compound & symmetry & theory & enthalpy of formation [eV per atom] & measured \\
\hline
Bi2Ca2Se5 & P-3m1, no. 164 & r2SCAN+rVV10 & -1.3 & - \\
Ag6BaF12 & R-3m, no. 166 & r2SCAN & -1.7 & - \\
F11NaZnZr2 & C2/m, no. 12 & r2SCAN & -3.6 & - \\
Tl3Co(NO2)6 & Fm-3 & r2SCAN+U & -0.5 & - \\
CrGaO4Zn & Imma, no. 74 & r2SCAN+U & -2.2 & - \\
F4GeV & Pmn21, no. 31 & r2SCAN+U & -2.4 & - \\
GaMoO3 & C2/c, no. 15 & r2SCAN+U & -2.0 & - \\
As4CdIn2Si & I-42m, no. 121 & r2SCAN+rVV10 & -0.3 & - \\
CdMg5S6 & C2/m, no. 12 & r2SCAN & -1.5 & - \\
CCaO5Te & Pbca, no. 61 & r2SCAN & -1.9 & - \\
O6PdV2 & C2/c, no. 15 & r2SCAN & -2.0 & - \\
ditungsten boride & I4/mcm, no. 140 & r2SCAN & -0.3 & formation enthalpy = -65.3 kJ/mol (tetragonal C16 CuAl2-type, 298 K) \\
BiBrO2Sr & Cmcm, no. 63 & r2SCAN & -2.1 & - \\
INaO6Sr2 & P21/c, no. 14 & r2SCAN & -2.0 & - \\
As2O2Sr2Zn3 & I4/mmm, no. 139 & r2SCAN & -1.5 & - \\
F8SbY & P21/m, no. 11 & r2SCAN & -3.2 & - \\
BaNb2O3(PO4)2 & R-3c & r2SCAN & -2.9 & - \\
GeS4Sc2 & Pnma, no. 62 & r2SCAN & -1.6 & - \\
AgPSe & Pnma, no. 62 & r2SCAN & -0.1 & - \\
CdGeIn2N4 & I-42m, no. 121 & r2SCAN & -0.1 & - \\
Ga3Ge2O14Sr3Ta & P321, no. 150 & r2SCAN & -2.6 & - \\
Ca3O7Sn2 & Cmcm, no. 63 & r2SCAN & -2.6 & - \\
Nb3Se2 & I4/mmm, no. 139 & r2SCAN+rVV10 & -0.7 & - \\
spinel MgSc2Te4 & - & r2SCAN+rVV10 & -1.3 & - \\